Relaxed structures from a DFT study of atomic H adsorbed on Si-terminated tetragonal MoSi2(112) precovered with 7.3 H per nm²

They can include metastable forms and reference structures, such as a clean host or a free molecule. Learned potentials proposed many of the starting structures, and made any amorphous part.

A slab (H12Mo32Si80), relaxed in rev-vdW-DF2 with the first 64 atoms held:
124
Lattice="12.8556 0 0 -0.0108 12.8556 0 0 0 22.5" pbc="T T F"
Si 0.033 0.033 6
Si 6.461 0.033 6
Si 3.244 3.247 6
Si 9.672 3.247 6
Si 0.028 6.461 6
Si 6.456 6.461 6
Si 3.239 9.675 6
Si 9.667 9.675 6
Si 4.03 0.817 6.673
Si 10.458 0.817 6.673
Si 0.814 4.031 6.673
Si 7.242 4.031 6.673
Si 4.025 7.245 6.673
Si 10.453 7.245 6.673
Si 0.808 10.459 6.673
Si 7.236 10.459 6.673
Mo 1.63 1.631 7.321
Mo 8.058 1.631 7.321
Mo 4.841 4.845 7.321
Mo 11.269 4.845 7.321
Mo 1.624 8.059 7.321
Mo 8.052 8.059 7.321
Mo 4.836 11.273 7.321
Mo 11.263 11.273 7.321
Si 5.657 2.445 7.968
Si 12.085 2.445 7.968
Si 2.44 5.659 7.968
Si 8.868 5.659 7.968
Si 5.652 8.873 7.968
Si 12.079 8.873 7.968
Si 2.435 12.087 7.968
Si 8.863 12.087 7.968
Si 0.015 0.015 8.641
Si 6.443 0.015 8.641
Si 3.226 3.229 8.641
Si 9.654 3.229 8.641
Si 0.01 6.443 8.641
Si 6.438 6.443 8.641
Si 3.221 9.657 8.641
Si 9.649 9.657 8.641
Mo 4.042 0.829 9.289
Mo 10.47 0.829 9.289
Mo 0.826 4.043 9.289
Mo 7.253 4.043 9.289
Mo 4.037 7.257 9.289
Mo 10.465 7.257 9.289
Mo 0.82 10.471 9.289
Mo 7.248 10.471 9.289
Si 1.642 1.643 9.937
Si 8.069 1.643 9.937
Si 4.853 4.857 9.937
Si 11.281 4.857 9.937
Si 1.636 8.071 9.937
Si 8.064 8.071 9.937
Si 4.847 11.285 9.937
Si 11.275 11.285 9.937
Si 5.639 2.427 10.609
Si 12.066 2.427 10.609
Si 2.422 5.641 10.609
Si 8.85 5.641 10.609
Si 5.633 8.855 10.609
Si 12.061 8.855 10.609
Si 2.417 12.069 10.609
Si 8.845 12.069 10.609
Mo 0.007 0.009 11.257
Mo 6.456 0.023 11.269
Mo 3.239 3.237 11.268
Mo 9.646 3.223 11.257
Mo 6.429 6.437 11.257
Mo 0.023 6.451 11.269
Mo 3.212 9.651 11.257
Mo 9.662 9.665 11.268
Si 4.021 0.817 11.882
Si 10.457 0.809 11.88
Si 0.804 4.031 11.882
Si 7.24 4.023 11.88
Si 4.024 7.237 11.88
Si 10.444 7.245 11.881
Si 0.807 10.451 11.88
Si 7.227 10.459 11.882
Si 8.059 1.633 12.742
Si 4.842 4.847 12.741
Si 1.626 8.061 12.742
Si 11.264 11.275 12.74
Si 1.629 1.618 12.753
Si 11.268 4.832 12.753
Si 8.052 8.046 12.753
Si 4.835 11.26 12.753
Mo 12.053 2.415 13.116
Mo 8.837 5.629 13.116
Mo 5.62 8.843 13.116
Mo 2.404 12.057 13.116
Mo 5.63 2.412 13.215
Mo 2.413 5.626 13.216
Mo 12.052 8.84 13.215
Mo 8.835 12.054 13.216
Si 0.028 0.065 13.857
Si 3.263 3.192 13.85
Si 9.666 3.278 13.857
Si 0.045 6.405 13.851
Si 6.45 6.492 13.857
Si 9.686 9.62 13.85
Si 3.233 9.706 13.857
Si 6.468 12.833 13.851
Si 4.157 0.52 14.496
Si 10.323 0.909 14.487
Si 0.941 3.732 14.496
Si 7.107 4.123 14.488
Si 10.579 6.948 14.496
Si 3.889 7.337 14.487
Si 7.364 10.159 14.496
Si 0.674 10.551 14.487
H 6.052 2.582 14.911
H 2.836 5.795 14.911
H 12.476 9.009 14.911
H 9.258 12.223 14.911
H 4.175 0.623 16.001
H 10.396 0.96 15.987
H 0.961 3.833 16.001
H 7.179 4.175 15.987
H 10.598 7.051 16.001
H 3.963 7.388 15.987
H 7.383 10.261 16.001
H 0.745 10.604 15.987

A slab (H12Mo32Si80), relaxed in rev-vdW-DF2 with the first 64 atoms held:
124
Lattice="12.8556 0 0 -0.0108 12.8556 0 0 0 22.5" pbc="T T F"
Si 0.033 0.033 6
Si 6.461 0.033 6
Si 3.244 3.247 6
Si 9.672 3.247 6
Si 0.028 6.461 6
Si 6.456 6.461 6
Si 3.239 9.675 6
Si 9.667 9.675 6
Si 4.03 0.817 6.673
Si 10.458 0.817 6.673
Si 0.814 4.031 6.673
Si 7.242 4.031 6.673
Si 4.025 7.245 6.673
Si 10.453 7.245 6.673
Si 0.808 10.459 6.673
Si 7.236 10.459 6.673
Mo 1.63 1.631 7.321
Mo 8.058 1.631 7.321
Mo 4.841 4.845 7.321
Mo 11.269 4.845 7.321
Mo 1.624 8.059 7.321
Mo 8.052 8.059 7.321
Mo 4.836 11.273 7.321
Mo 11.263 11.273 7.321
Si 5.657 2.445 7.968
Si 12.085 2.445 7.968
Si 2.44 5.659 7.968
Si 8.868 5.659 7.968
Si 5.652 8.873 7.968
Si 12.079 8.873 7.968
Si 2.435 12.087 7.968
Si 8.863 12.087 7.968
Si 0.015 0.015 8.641
Si 6.443 0.015 8.641
Si 3.226 3.229 8.641
Si 9.654 3.229 8.641
Si 0.01 6.443 8.641
Si 6.438 6.443 8.641
Si 3.221 9.657 8.641
Si 9.649 9.657 8.641
Mo 4.042 0.829 9.289
Mo 10.47 0.829 9.289
Mo 0.826 4.043 9.289
Mo 7.253 4.043 9.289
Mo 4.037 7.257 9.289
Mo 10.465 7.257 9.289
Mo 0.82 10.471 9.289
Mo 7.248 10.471 9.289
Si 1.642 1.643 9.937
Si 8.069 1.643 9.937
Si 4.853 4.857 9.937
Si 11.281 4.857 9.937
Si 1.636 8.071 9.937
Si 8.064 8.071 9.937
Si 4.847 11.285 9.937
Si 11.275 11.285 9.937
Si 5.639 2.427 10.609
Si 12.066 2.427 10.609
Si 2.422 5.641 10.609
Si 8.85 5.641 10.609
Si 5.633 8.855 10.609
Si 12.061 8.855 10.609
Si 2.417 12.069 10.609
Si 8.845 12.069 10.609
Mo 0.032 0.002 11.264
Mo 6.432 0.028 11.27
Mo 3.243 3.217 11.264
Mo 9.643 3.241 11.27
Mo 6.455 6.43 11.264
Mo -0.001 6.456 11.27
Mo 9.665 9.644 11.264
Mo 3.21 9.669 11.27
Si 4.023 0.819 11.883
Si 10.454 0.805 11.866
Si 0.81 4.019 11.866
Si 7.234 4.034 11.884
Si 4.021 7.233 11.866
Si 10.445 7.247 11.883
Si 7.232 10.447 11.866
Si 0.801 10.461 11.884
Si 8.065 1.612 12.739
Si 11.278 4.825 12.739
Si 1.632 8.039 12.739
Si 4.845 11.253 12.74
Si 1.632 1.626 12.756
Si 4.842 4.841 12.757
Si 8.054 8.054 12.756
Si 11.264 11.268 12.757
Mo 12.061 2.411 13.124
Mo 2.415 5.626 13.125
Mo 5.628 8.839 13.124
Mo 8.838 12.054 13.124
Mo 5.624 2.412 13.212
Mo 8.837 5.624 13.212
Mo 12.046 8.839 13.212
Mo 2.404 12.052 13.212
Si 0.04 0.02 13.843
Si 3.248 3.236 13.842
Si 6.463 6.448 13.843
Si 9.671 9.664 13.842
Si 9.727 3.18 13.852
Si 0.079 6.395 13.852
Si 3.293 9.608 13.852
Si 6.502 12.823 13.852
Si 4.186 0.578 14.493
Si 10.546 0.63 14.475
Si 0.898 3.85 14.475
Si 7.404 3.784 14.492
Si 10.609 7.006 14.493
Si 4.114 7.059 14.475
Si 0.969 10.213 14.493
Si 7.32 10.278 14.475
H 5.921 2.699 14.918
H 9.139 5.904 14.918
H 12.348 9.118 14.919
H 2.703 12.334 14.918
H 4.22 0.704 15.989
H 10.533 0.688 15.983
H 0.887 3.907 15.984
H 7.438 3.909 15.988
H 4.099 7.115 15.983
H 10.643 7.132 15.989
H 1.002 10.34 15.988
H 7.309 10.335 15.984

A slab (H12Mo32Si80), relaxed in rev-vdW-DF2 with the first 64 atoms held:
124
Lattice="12.8556 0 0 -0.0108 12.8556 0 0 0 22.5" pbc="T T F"
Si 0.033 0.033 6
Si 6.461 0.033 6
Si 3.244 3.247 6
Si 9.672 3.247 6
Si 0.028 6.461 6
Si 6.456 6.461 6
Si 3.239 9.675 6
Si 9.667 9.675 6
Si 4.03 0.817 6.673
Si 10.458 0.817 6.673
Si 0.814 4.031 6.673
Si 7.242 4.031 6.673
Si 4.025 7.245 6.673
Si 10.453 7.245 6.673
Si 0.808 10.459 6.673
Si 7.236 10.459 6.673
Mo 1.63 1.631 7.321
Mo 8.058 1.631 7.321
Mo 4.841 4.845 7.321
Mo 11.269 4.845 7.321
Mo 1.624 8.059 7.321
Mo 8.052 8.059 7.321
Mo 4.836 11.273 7.321
Mo 11.263 11.273 7.321
Si 5.657 2.445 7.968
Si 12.085 2.445 7.968
Si 2.44 5.659 7.968
Si 8.868 5.659 7.968
Si 5.652 8.873 7.968
Si 12.079 8.873 7.968
Si 2.435 12.087 7.968
Si 8.863 12.087 7.968
Si 0.015 0.015 8.641
Si 6.443 0.015 8.641
Si 3.226 3.229 8.641
Si 9.654 3.229 8.641
Si 0.01 6.443 8.641
Si 6.438 6.443 8.641
Si 3.221 9.657 8.641
Si 9.649 9.657 8.641
Mo 4.042 0.829 9.289
Mo 10.47 0.829 9.289
Mo 0.826 4.043 9.289
Mo 7.253 4.043 9.289
Mo 4.037 7.257 9.289
Mo 10.465 7.257 9.289
Mo 0.82 10.471 9.289
Mo 7.248 10.471 9.289
Si 1.642 1.643 9.937
Si 8.069 1.643 9.937
Si 4.853 4.857 9.937
Si 11.281 4.857 9.937
Si 1.636 8.071 9.937
Si 8.064 8.071 9.937
Si 4.847 11.285 9.937
Si 11.275 11.285 9.937
Si 5.639 2.427 10.609
Si 12.066 2.427 10.609
Si 2.422 5.641 10.609
Si 8.85 5.641 10.609
Si 5.633 8.855 10.609
Si 12.061 8.855 10.609
Si 2.417 12.069 10.609
Si 8.845 12.069 10.609
Mo 0.003 0.028 11.268
Mo 6.458 0.008 11.26
Mo 3.215 3.244 11.264
Mo 9.668 3.219 11.265
Mo 0.025 6.447 11.272
Mo 6.429 6.441 11.254
Mo 3.211 9.65 11.257
Mo 9.663 9.663 11.27
Si 4.023 0.805 11.869
Si 10.462 0.806 11.884
Si 0.805 4.035 11.883
Si 7.233 4.025 11.867
Si 4.026 7.238 11.88
Si 10.442 7.249 11.879
Si 0.808 10.45 11.881
Si 7.224 10.461 11.881
Si 1.637 1.613 12.748
Si 8.041 1.633 12.75
Si 4.851 4.848 12.741
Si 11.26 4.846 12.727
Si 1.623 8.064 12.739
Si 11.258 11.274 12.743
Si 8.048 8.046 12.753
Si 4.846 11.263 12.767
Mo 5.627 2.416 13.125
Mo 8.832 5.622 13.123
Mo 5.621 8.839 13.115
Mo 2.407 12.063 13.118
Mo 12.044 2.422 13.212
Mo 2.416 5.625 13.216
Mo 12.053 8.838 13.216
Mo 8.831 12.05 13.211
Si 3.301 3.189 13.835
Si 9.616 3.293 13.843
Si 0.04 6.413 13.848
Si 0.019 0.049 13.855
Si 6.473 0.016 13.857
Si 6.452 6.487 13.858
Si 9.68 9.616 13.853
Si 3.226 9.714 13.851
Si 4.125 0.615 14.48
Si 10.214 0.963 14.492
Si 0.983 3.769 14.495
Si 7.086 4.095 14.465
Si 10.582 6.944 14.491
Si 3.873 7.362 14.486
Si 7.357 10.17 14.491
Si 0.615 10.596 14.497
H 12.221 2.87 14.902
H 2.822 5.807 14.913
H 12.486 9.002 14.91
H 9.297 12.207 14.899
H 4.092 0.721 15.986
H 10.296 1.034 15.989
H 1.05 3.848 15.992
H 7.148 4.065 15.973
H 10.606 7.016 15.997
H 3.944 7.404 15.987
H 7.375 10.269 15.997
H 0.699 10.638 15.996

A slab (H12Mo32Si80), relaxed in rev-vdW-DF2 with the first 64 atoms held:
124
Lattice="12.8556 0 0 -0.0108 12.8556 0 0 0 22.5" pbc="T T F"
Si 0.033 0.033 6
Si 6.461 0.033 6
Si 3.244 3.247 6
Si 9.672 3.247 6
Si 0.028 6.461 6
Si 6.456 6.461 6
Si 3.239 9.675 6
Si 9.667 9.675 6
Si 4.03 0.817 6.673
Si 10.458 0.817 6.673
Si 0.814 4.031 6.673
Si 7.242 4.031 6.673
Si 4.025 7.245 6.673
Si 10.453 7.245 6.673
Si 0.808 10.459 6.673
Si 7.236 10.459 6.673
Mo 1.63 1.631 7.321
Mo 8.058 1.631 7.321
Mo 4.841 4.845 7.321
Mo 11.269 4.845 7.321
Mo 1.624 8.059 7.321
Mo 8.052 8.059 7.321
Mo 4.836 11.273 7.321
Mo 11.263 11.273 7.321
Si 5.657 2.445 7.968
Si 12.085 2.445 7.968
Si 2.44 5.659 7.968
Si 8.868 5.659 7.968
Si 5.652 8.873 7.968
Si 12.079 8.873 7.968
Si 2.435 12.087 7.968
Si 8.863 12.087 7.968
Si 0.015 0.015 8.641
Si 6.443 0.015 8.641
Si 3.226 3.229 8.641
Si 9.654 3.229 8.641
Si 0.01 6.443 8.641
Si 6.438 6.443 8.641
Si 3.221 9.657 8.641
Si 9.649 9.657 8.641
Mo 4.042 0.829 9.289
Mo 10.47 0.829 9.289
Mo 0.826 4.043 9.289
Mo 7.253 4.043 9.289
Mo 4.037 7.257 9.289
Mo 10.465 7.257 9.289
Mo 0.82 10.471 9.289
Mo 7.248 10.471 9.289
Si 1.642 1.643 9.937
Si 8.069 1.643 9.937
Si 4.853 4.857 9.937
Si 11.281 4.857 9.937
Si 1.636 8.071 9.937
Si 8.064 8.071 9.937
Si 4.847 11.285 9.937
Si 11.275 11.285 9.937
Si 5.639 2.427 10.609
Si 12.066 2.427 10.609
Si 2.422 5.641 10.609
Si 8.85 5.641 10.609
Si 5.633 8.855 10.609
Si 12.061 8.855 10.609
Si 2.417 12.069 10.609
Si 8.845 12.069 10.609
Mo 0.01 0.011 11.256
Mo 6.439 0.027 11.259
Mo 3.237 3.238 11.273
Mo 9.644 3.247 11.264
Mo 6.446 6.431 11.265
Mo 0.016 6.451 11.275
Mo 3.212 9.648 11.258
Mo 9.666 9.645 11.261
Si 4.027 0.812 11.873
Si 10.45 0.808 11.87
Si 0.806 4.033 11.88
Si 7.252 4.015 11.887
Si 4.026 7.237 11.877
Si 10.438 7.254 11.892
Si 0.802 10.457 11.878
Si 7.226 10.451 11.866
Si 1.627 1.616 12.732
Si 4.834 4.837 12.728
Si 11.27 4.821 12.747
Si 1.623 8.067 12.728
Si 8.053 8.065 12.745
Si 8.063 1.629 12.76
Si 4.834 11.267 12.751
Si 11.254 11.289 12.773
Mo 12.053 2.411 13.123
Mo 5.621 8.85 13.119
Mo 2.402 12.061 13.116
Mo 8.83 12.057 13.124
Mo 5.623 2.401 13.213
Mo 2.419 5.625 13.218
Mo 8.829 5.628 13.209
Mo 12.056 8.844 13.214
Si 0.064 6.397 13.843
Si 6.397 6.512 13.839
Si 6.478 12.833 13.843
Si 0.023 0.076 13.856
Si 3.252 3.187 13.853
Si 9.671 3.25 13.863
Si 3.223 9.718 13.851
Si 9.673 9.668 13.851
Si 4.095 0.593 14.488
Si 10.302 0.892 14.464
Si 0.939 3.734 14.495
Si 6.975 4.21 14.495
Si 10.643 6.956 14.502
Si 3.831 7.385 14.493
Si 7.317 10.281 14.478
Si 0.67 10.552 14.485
H 6.071 2.624 14.901
H 2.856 5.788 14.911
H 9.021 6.069 14.901
H 12.47 8.974 14.912
H 4.158 0.662 15.994
H 10.341 0.855 15.972
H 0.94 3.852 15.999
H 7.062 4.273 15.993
H 10.68 7.074 15.997
H 3.924 7.426 15.992
H 7.31 10.346 15.986
H 0.733 10.605 15.986

A slab (H13Mo32Si80), relaxed in rev-vdW-DF2 with the first 64 atoms held:
125
Lattice="12.8556 0 0 -0.0108 12.8556 0 0 0 22.5" pbc="T T F"
Si 0.033 0.033 6
Si 6.461 0.033 6
Si 3.244 3.247 6
Si 9.672 3.247 6
Si 0.028 6.461 6
Si 6.456 6.461 6
Si 3.239 9.675 6
Si 9.667 9.675 6
Si 4.03 0.817 6.673
Si 10.458 0.817 6.673
Si 0.814 4.031 6.673
Si 7.242 4.031 6.673
Si 4.025 7.245 6.673
Si 10.453 7.245 6.673
Si 0.808 10.459 6.673
Si 7.236 10.459 6.673
Mo 1.63 1.631 7.321
Mo 8.058 1.631 7.321
Mo 4.841 4.845 7.321
Mo 11.269 4.845 7.321
Mo 1.624 8.059 7.321
Mo 8.052 8.059 7.321
Mo 4.836 11.273 7.321
Mo 11.263 11.273 7.321
Si 5.657 2.445 7.968
Si 12.085 2.445 7.968
Si 2.44 5.659 7.968
Si 8.868 5.659 7.968
Si 5.652 8.873 7.968
Si 12.079 8.873 7.968
Si 2.435 12.087 7.968
Si 8.863 12.087 7.968
Si 0.015 0.015 8.641
Si 6.443 0.015 8.641
Si 3.226 3.229 8.641
Si 9.654 3.229 8.641
Si 0.01 6.443 8.641
Si 6.438 6.443 8.641
Si 3.221 9.657 8.641
Si 9.649 9.657 8.641
Mo 4.042 0.829 9.289
Mo 10.47 0.829 9.289
Mo 0.826 4.043 9.289
Mo 7.253 4.043 9.289
Mo 4.037 7.257 9.289
Mo 10.465 7.257 9.289
Mo 0.82 10.471 9.289
Mo 7.248 10.471 9.289
Si 1.642 1.643 9.937
Si 8.069 1.643 9.937
Si 4.853 4.857 9.937
Si 11.281 4.857 9.937
Si 1.636 8.071 9.937
Si 8.064 8.071 9.937
Si 4.847 11.285 9.937
Si 11.275 11.285 9.937
Si 5.639 2.427 10.609
Si 12.066 2.427 10.609
Si 2.422 5.641 10.609
Si 8.85 5.641 10.609
Si 5.633 8.855 10.609
Si 12.061 8.855 10.609
Si 2.417 12.069 10.609
Si 8.845 12.069 10.609
Mo 0.026 0.001 11.267
Mo 6.45 0.022 11.277
Mo 3.244 3.216 11.262
Mo 9.643 3.238 11.271
Mo 6.457 6.432 11.264
Mo -0.001 6.457 11.267
Mo 3.211 9.671 11.269
Mo 9.663 9.663 11.275
Si 4.02 0.821 11.888
Si 10.455 0.809 11.875
Si 0.81 4.018 11.864
Si 7.232 4.035 11.883
Si 4.02 7.23 11.866
Si 10.449 7.243 11.883
Si 0.806 10.458 11.88
Si 7.232 10.455 11.877
Si 8.062 1.619 12.742
Si 11.276 4.825 12.739
Si 1.639 8.041 12.746
Si 8.048 8.047 12.74
Si 4.841 11.245 12.733
Si 11.275 11.258 12.747
Si 1.632 1.627 12.759
Si 4.846 4.846 12.773
Mo 12.063 2.416 13.116
Mo 2.413 5.625 13.122
Mo 5.622 8.832 13.122
Mo 5.622 2.413 13.205
Mo 8.834 5.629 13.213
Mo 12.05 8.837 13.213
Mo 2.402 12.05 13.21
Mo 8.834 12.052 13.22
Si 0.042 0.013 13.844
Si 3.258 3.238 13.843
Si 0.082 6.391 13.847
Si 9.685 9.625 13.847
Si 6.481 12.822 13.847
Si 9.721 3.188 13.857
Si 6.463 6.455 13.85
Si 3.294 9.614 13.858
Si 4.218 0.538 14.5
Si 10.579 0.635 14.497
Si 0.914 3.829 14.472
Si 7.394 3.786 14.49
Si 10.616 6.992 14.494
Si 4.1 7.063 14.47
Si 7.373 10.147 14.486
Si 0.955 10.229 14.49
H 5.966 2.614 14.916
H 9.133 5.907 14.921
H 12.364 9.08 14.921
H 9.188 12.25 14.929
H 2.727 12.322 14.916
H 4.237 0.69 15.993
H 10.608 0.763 15.994
H 0.892 3.892 15.98
H 7.416 3.92 15.985
H 4.09 7.12 15.978
H 10.661 7.112 15.99
H 7.373 10.234 15.992
H 0.984 10.356 15.985

A slab (H13Mo32Si80), relaxed in rev-vdW-DF2 with the first 64 atoms held:
125
Lattice="12.8556 0 0 -0.0108 12.8556 0 0 0 22.5" pbc="T T F"
Si 0.033 0.033 6
Si 6.461 0.033 6
Si 3.244 3.247 6
Si 9.672 3.247 6
Si 0.028 6.461 6
Si 6.456 6.461 6
Si 3.239 9.675 6
Si 9.667 9.675 6
Si 4.03 0.817 6.673
Si 10.458 0.817 6.673
Si 0.814 4.031 6.673
Si 7.242 4.031 6.673
Si 4.025 7.245 6.673
Si 10.453 7.245 6.673
Si 0.808 10.459 6.673
Si 7.236 10.459 6.673
Mo 1.63 1.631 7.321
Mo 8.058 1.631 7.321
Mo 4.841 4.845 7.321
Mo 11.269 4.845 7.321
Mo 1.624 8.059 7.321
Mo 8.052 8.059 7.321
Mo 4.836 11.273 7.321
Mo 11.263 11.273 7.321
Si 5.657 2.445 7.968
Si 12.085 2.445 7.968
Si 2.44 5.659 7.968
Si 8.868 5.659 7.968
Si 5.652 8.873 7.968
Si 12.079 8.873 7.968
Si 2.435 12.087 7.968
Si 8.863 12.087 7.968
Si 0.015 0.015 8.641
Si 6.443 0.015 8.641
Si 3.226 3.229 8.641
Si 9.654 3.229 8.641
Si 0.01 6.443 8.641
Si 6.438 6.443 8.641
Si 3.221 9.657 8.641
Si 9.649 9.657 8.641
Mo 4.042 0.829 9.289
Mo 10.47 0.829 9.289
Mo 0.826 4.043 9.289
Mo 7.253 4.043 9.289
Mo 4.037 7.257 9.289
Mo 10.465 7.257 9.289
Mo 0.82 10.471 9.289
Mo 7.248 10.471 9.289
Si 1.642 1.643 9.937
Si 8.069 1.643 9.937
Si 4.853 4.857 9.937
Si 11.281 4.857 9.937
Si 1.636 8.071 9.937
Si 8.064 8.071 9.937
Si 4.847 11.285 9.937
Si 11.275 11.285 9.937
Si 5.639 2.427 10.609
Si 12.066 2.427 10.609
Si 2.422 5.641 10.609
Si 8.85 5.641 10.609
Si 5.633 8.855 10.609
Si 12.061 8.855 10.609
Si 2.417 12.069 10.609
Si 8.845 12.069 10.609
Mo 0.029 0.005 11.263
Mo 6.435 0.005 11.255
Mo 3.222 3.239 11.261
Mo 9.647 3.246 11.261
Mo 0.019 6.452 11.277
Mo 6.441 6.459 11.27
Mo 9.661 9.644 11.265
Mo 3.225 9.664 11.277
Si 4.021 0.817 11.877
Si 10.444 0.809 11.87
Si 0.805 4.031 11.875
Si 7.244 4.019 11.88
Si 4.036 7.228 11.89
Si 10.439 7.25 11.892
Si 0.811 10.451 11.882
Si 7.229 10.458 11.881
Si 1.625 1.638 12.724
Si 4.842 4.833 12.731
Si 11.265 4.82 12.741
Si 1.614 8.052 12.722
Si 8.059 8.053 12.747
Si 4.846 11.275 12.736
Si 11.245 11.282 12.745
Si 8.053 1.644 12.771
Mo 5.623 2.41 13.115
Mo 12.05 2.411 13.121
Mo 8.837 12.057 13.116
Mo 2.413 5.61 13.212
Mo 8.829 5.625 13.209
Mo 5.617 8.848 13.211
Mo 12.056 8.836 13.206
Mo 2.393 12.069 13.215
Si 6.512 0.018 13.85
Si 12.828 0.098 13.84
Si 0.06 6.387 13.849
Si 3.181 9.715 13.84
Si 3.284 3.195 13.851
Si 9.66 3.264 13.865
Si 6.404 6.475 13.851
Si 9.696 9.663 13.856
Si 4.172 0.625 14.487
Si 10.244 0.914 14.477
Si 0.943 3.734 14.478
Si 6.943 4.161 14.485
Si 10.641 6.951 14.501
Si 3.716 7.446 14.502
Si 7.395 10.236 14.493
Si 0.505 10.645 14.491
H 2.891 5.804 14.896
H 8.998 6.099 14.895
H 12.534 8.957 14.893
H 5.753 9.279 14.907
H 2.553 12.512 14.906
H 4.213 0.704 15.987
H 10.355 0.883 15.983
H 0.967 3.789 15.986
H 7.01 4.18 15.992
H 10.679 7.073 15.997
H 3.819 7.499 15.998
H 7.426 10.318 15.993
H 0.59 10.706 15.988

A slab (H13Mo32Si80), relaxed in rev-vdW-DF2 with the first 64 atoms held:
125
Lattice="12.8556 0 0 -0.0108 12.8556 0 0 0 22.5" pbc="T T F"
Si 0.033 0.033 6
Si 6.461 0.033 6
Si 3.244 3.247 6
Si 9.672 3.247 6
Si 0.028 6.461 6
Si 6.456 6.461 6
Si 3.239 9.675 6
Si 9.667 9.675 6
Si 4.03 0.817 6.673
Si 10.458 0.817 6.673
Si 0.814 4.031 6.673
Si 7.242 4.031 6.673
Si 4.025 7.245 6.673
Si 10.453 7.245 6.673
Si 0.808 10.459 6.673
Si 7.236 10.459 6.673
Mo 1.63 1.631 7.321
Mo 8.058 1.631 7.321
Mo 4.841 4.845 7.321
Mo 11.269 4.845 7.321
Mo 1.624 8.059 7.321
Mo 8.052 8.059 7.321
Mo 4.836 11.273 7.321
Mo 11.263 11.273 7.321
Si 5.657 2.445 7.968
Si 12.085 2.445 7.968
Si 2.44 5.659 7.968
Si 8.868 5.659 7.968
Si 5.652 8.873 7.968
Si 12.079 8.873 7.968
Si 2.435 12.087 7.968
Si 8.863 12.087 7.968
Si 0.015 0.015 8.641
Si 6.443 0.015 8.641
Si 3.226 3.229 8.641
Si 9.654 3.229 8.641
Si 0.01 6.443 8.641
Si 6.438 6.443 8.641
Si 3.221 9.657 8.641
Si 9.649 9.657 8.641
Mo 4.042 0.829 9.289
Mo 10.47 0.829 9.289
Mo 0.826 4.043 9.289
Mo 7.253 4.043 9.289
Mo 4.037 7.257 9.289
Mo 10.465 7.257 9.289
Mo 0.82 10.471 9.289
Mo 7.248 10.471 9.289
Si 1.642 1.643 9.937
Si 8.069 1.643 9.937
Si 4.853 4.857 9.937
Si 11.281 4.857 9.937
Si 1.636 8.071 9.937
Si 8.064 8.071 9.937
Si 4.847 11.285 9.937
Si 11.275 11.285 9.937
Si 5.639 2.427 10.609
Si 12.066 2.427 10.609
Si 2.422 5.641 10.609
Si 8.85 5.641 10.609
Si 5.633 8.855 10.609
Si 12.061 8.855 10.609
Si 2.417 12.069 10.609
Si 8.845 12.069 10.609
Mo 0.035 0.003 11.261
Mo 6.437 0.005 11.257
Mo 3.223 3.241 11.267
Mo 9.652 3.244 11.263
Mo 0.018 6.452 11.278
Mo 6.443 6.453 11.277
Mo 9.66 9.642 11.266
Mo 3.228 9.661 11.28
Si 4.029 0.81 11.876
Si 10.451 0.803 11.866
Si 0.811 4.026 11.873
Si 7.243 4.023 11.872
Si 4.021 7.246 11.888
Si 10.446 7.245 11.887
Si 0.796 10.466 11.887
Si 7.234 10.454 11.876
Si 4.846 4.813 12.725
Si 11.273 4.815 12.737
Si 1.624 8.038 12.739
Si 8.065 8.046 12.747
Si 4.846 11.271 12.748
Si 1.631 1.633 12.754
Si 8.063 1.622 12.76
Si 11.265 11.276 12.78
Mo 5.634 2.413 13.114
Mo 12.057 2.407 13.121
Mo 8.838 12.062 13.113
Mo 2.406 5.615 13.223
Mo 8.833 5.611 13.22
Mo 5.626 8.846 13.212
Mo 12.044 8.839 13.205
Mo 2.405 12.067 13.211
Si 0.042 0.029 13.849
Si 0.047 6.394 13.847
Si 6.483 6.399 13.84
Si 3.265 9.624 13.847
Si 9.669 9.659 13.847
Si 6.492 0.01 13.852
Si 3.289 3.2 13.862
Si 9.72 3.188 13.859
Si 10.527 0.644 14.473
Si 4.106 0.696 14.488
Si 0.914 3.773 14.477
Si 7.34 3.769 14.48
Si 4.211 6.961 14.507
Si 10.619 6.991 14.501
Si 0.981 10.189 14.498
Si 7.34 10.313 14.493
H 2.725 5.902 14.927
H 9.168 5.887 14.923
H 5.992 9.005 14.921
H 12.385 9.056 14.916
H 2.745 12.258 14.923
H 10.541 0.689 15.982
H 4.149 0.792 15.987
H 0.918 3.845 15.984
H 7.358 3.854 15.987
H 4.236 7.12 15.999
H 10.637 7.149 15.994
H 0.998 10.337 15.991
H 7.365 10.421 15.992
